Calculations on La8IrCu2 (space group C2/m, no. 12) with r2SCAN meta-GGA yield a shortest La–Cu bond length of 2.84 Å and a shortest La–Ir bond length of 3.04 Å.